Q: What does transition-state theory on r²SCAN+rVV10 give for the reaction [C4H10O3P]* + Ru(tmm)(CO)3 → [C4H10O3P]Ru(tmm)(CO)2* + CO (Ru(tmm)(CO)3 = tricarbonyl(trimethylenemethane)ruthenium) at a full inhibitor layer of butylphosphonic acid (bound by BuPO3H2 → PC4H10O3* + ½ H2; 5.4 per nm²) on bare Cu(111) (1.48 nm² cell, gas at 10 Pa) (remark: not checked against measurements; from a constrained structure, not a true saddle; the final products' energy is unknown; with estimated vibrations)?
A: The log10 of the net rate per site in s⁻¹, ignoring competing reactions (150 °C) is -65.5, the log10 of the net rate per site in s⁻¹, ignoring competing reactions (250 °C) is -53.2 and the log10 of the net rate per site in s⁻¹, ignoring competing reactions (350 °C) is -44.8.

Task: estimate the transition-state theory on optB88-vdW//r²SCAN+rVV10 result for the reaction [C2H5S]* + MoCl5 → Cl* + [C2H5S]MoCl4* at a full inhibitor layer of ethanethiol (bound by EtSH → C2H5S* + ½ H2; 5.0 per nm²) on bare TiN(100) surface (in-plane cell area 1.78 nm², pressure of the gas 10 Pa) (remark: not checked against measurements; from a constrained structure, not a true saddle; in the adsorbed product the ligand only bridges to the surface; its electronic state is in doubt; no saddle was found; other bonds change too; the adsorbed precursor is ionized, so this holds only at about one per cell; the product can fall back, so it assumes a further step that takes 1 s; with estimated vibrations).
Answer: log10 of the net rate per site in s⁻¹, ignoring competing reactions (250 °C) 4.1, log10 of the net rate per site in s⁻¹, ignoring competing reactions (400 °C) 1.4 and log10 of the net rate per site in s⁻¹, ignoring competing reactions (550 °C) -1.7

Task: estimate the transition-state theory on ωB97M-V//r²SCAN+rVV10 result for the reaction C10H23Si* + H2 → C10H24Si + H* at a full inhibitor layer of (dimethylamino)dimethyl(octyl)silane (bound by SiMe2(nOct)(NMe2) + H* → SiC10H23* + C2H7N; 2.8 per nm²) on amorphous SiO2 with 4.1 OH per nm² (1.45 nm² cell, gas at 10 Pa) (remark: r2SCAN+rVV10 missed its lab check on layers' densities and losses; one patch of a glass that a learned potential made; the reference surface relaxed to a lower form; the slab has a lower form).
Answer: Arrhenius activation energy of desorption of the gaseous product (250 °C) 1.09 eV and log10 of the rate constant of desorption of the gaseous product in s⁻¹ (250 °C) 8.8

Task: estimate the transition-state theory on r²SCAN+rVV10 result for the reaction [C4H9S]* + HfI4 → I* + [C4H9S]HfI3 at a full inhibitor layer of butanethiol (bound by BuSH → C4H9S* + ½ H2; 6.1 per nm²), less one molecule per cell, on pristine W(110) (in-plane cell area 1.48 nm², pressure of the gas 10 Pa) (remark: not checked against measurements; from a constrained structure, not a true saddle; the reference layer relaxed to a lower form; the top may be a constrained point on the way into the layer; with estimated vibrations).
Answer: log10 of the net rate per site in s⁻¹, ignoring competing reactions (150 °C) -23.4, log10 of the net rate per site in s⁻¹, ignoring competing reactions (250 °C) -19.3 and log10 of the net rate per site in s⁻¹, ignoring competing reactions (350 °C) -16.4

Q: What does transition-state theory on optB88-vdW//r²SCAN+rVV10 give for the reaction RuO4 → RuO3* + O* at a full inhibitor layer of benzenethiol (bound by PhSH → C6H5S* + ½ H2; 1.9 per nm²) on pristine Ru(0001) (in-plane cell area 1.57 nm², pressure of the gas 10 Pa) (remark: not checked against measurements; an unconfirmed saddle; its electronic state is in doubt; the inhibitors move aside, over an unknown barrier; with estimated vibrations)?
A: The log10 of the net rate per site in s⁻¹, ignoring competing reactions (150 °C) is 4.3, the log10 of the net rate per site in s⁻¹, ignoring competing reactions (250 °C) is 4.3 and the log10 of the net rate per site in s⁻¹, ignoring competing reactions (350 °C) is 4.2.

Q: What does transition-state theory on ωB97M-V//r²SCAN+rVV10 give for the reaction ZnEt2 → ZnEt* + Et* (ZnEt2 = diethylzinc) on amorphous HfO₂ film surface with an areal OH density of 6.7/nm² (in-plane cell area 1.19 nm², pressure of the gas 10 Pa) (remark: r2SCAN+rVV10 missed its lab check on sticking probabilities; one patch of a glass that a learned potential made; with estimated vibrations)?
A: The log10 of the rate constant of the reaction from the adsorbed state in s⁻¹ (250 °C) is 7.0.